Simulation summary

MgZn<sub>2</sub>O<sub>3</sub> (#8) (-2% uniaxial strain along [010]) was studied in DFT-PBE, where its hole mass (harmonic mean over directions) equals 0.681 m_e, its energy relative to the unstrained cell equals 1.992 meV/atom and its uniaxial stress, positive in tension equals -2.506 GPa.
Within DFT-PBEsol, SrGa<sub>2</sub>HfO<sub>6</sub> (#44) (remark: doubtful) is found to have a hole mass (harmonic mean over directions) of 1.458 m_e.
Within DFT-PBEsol, NaAuC2N2 (R-3) (+0.5% biaxial strain in the (0001) plane) (remark: doubtful) is found to have a hole mass (harmonic mean over directions) of 0.342 m_e.
Within r²SCAN+rVV10, CdSnO2 (P4mm) is found to have a hole mass (harmonic mean over directions) of 0.726 m_e.
Within DFT-PBEsol, BaPbHf<sub>2</sub>O<sub>6</sub> (#123) (+1.5% biaxial strain in the (110) plane) (remark: doubtful) is found to have a hole mass (harmonic mean over directions) of 1.512 m_e.
Within DFT-PBEsol, RbCuTiN<sub>2</sub> (#115) (+1.5% uniaxial strain along [100]) is found to have a hole mass (harmonic mean over directions) of 1.256 m_e, an energy relative to the unstrained cell of 1.639 meV/atom and a uniaxial stress, positive in tension of 2.208 GPa.
ZrSe2 (Pca21) was studied in DFT-PBE, where its hole mass (harmonic mean over directions) equals 0.283 m_e.
Within mBJ, Mg2CdHgTe4 (Cm) (-1.5% biaxial strain in the (001) plane) is found to have a hole mass (harmonic mean over directions) of 0.373 m_e.